Co$_8$N (space group Fm-3m) by HSE → density of states within about 0.4 eV of the Fermi level 0.404 states/eV per atom, spin polarisation near the Fermi level -49.36 %, largest spin moment on one atom 1.994 μB
BaPtGaSnGe (space group Amm2), 2 + 2 superlattice by HSE → density of states within about 0.4 eV of the Fermi level 0.292 states/eV per atom
HfTi$_2$CrN$_4$ (space group Cm) by MS-B86bl → density of states within about 0.4 eV of the Fermi level 0.291 states/eV per atom, spin polarisation near the Fermi level -28.60 %, largest spin moment on one atom 1.621 μB
Sc4SbAsS2 (space group R-3m), 2 + 2 superlattice by optB88-vdW → density of states within about 0.4 eV of the Fermi level 0.445 states/eV per atom
In$_2$Cd$_2$AuRh (space group P4mm), superlattice with 3/3 periodicity by HSE → density of states within about 0.4 eV of the Fermi level 0.374 states/eV per atom
AgAu$_4$Nb (space group P4/mmm) by AM05 → density of states within about 0.4 eV of the Fermi level 0.479 states/eV per atom
ZrHfSe$_2$Te$_2$ (space group P3m1), superlattice with 1/1 periodicity by BEEF-vdW → density of states within about 0.4 eV of the Fermi level 0.242 states/eV per atom
Cu$_2$Ni$_2$Sr$_2$SiGe (space group P3m1), superlattice with 1/1 periodicity by TASK → density of states within about 0.4 eV of the Fermi level 0.390 states/eV per atom
SnHf$_3$ (space group Pm-3n) by r2SCAN+D3(BJ)-ATM → density of states within about 0.4 eV of the Fermi level 1.041 states/eV per atom
Co$_2$Mn$_2$SiGe (space group P-3m1), superlattice with 2/2 periodicity by r²SCAN → density of states within about 0.4 eV of the Fermi level 0.492 states/eV per atom, spin polarisation near the Fermi level -16.04 %, largest spin moment on one atom 3.586 μB
RuMnAs$_2$P$_2$ (space group P2), superlattice with 2/2 periodicity by r²SCAN → density of states within about 0.4 eV of the Fermi level 0.265 states/eV per atom, spin polarisation near the Fermi level -49.14 %, largest spin moment on one atom 2.639 μB
MgCdY6Al4 (space group P4/mmm), 1 + 1 superlattice by WC → density of states within about 0.4 eV of the Fermi level 0.605 states/eV per atom